Calculated properties

According to r2SCAN meta-GGA, the S-Si pair (S_{O}–Si_{Hf}) in baddeleyite-type hafnium oxide (q = 0, 4-fold coordinated O site, host O–Hf bond lengths 2.14–2.25 Å) (remark: such values missed their lab check) has an O 1s binding energy shift relative to defect-free bulk in the initial-state approximation (single atom 3.3 Å from the defect centre) of 0.04 eV, an initial-state O 1s core-level binding-energy shift relative to the perfect crystal, averaged over 2 atoms 3.8 Å from the defect center of -0.08 eV and an O 1s binding energy shift relative to defect-free bulk in the initial-state approximation (single atom 4.0 Å from the defect centre) of 0.04 eV.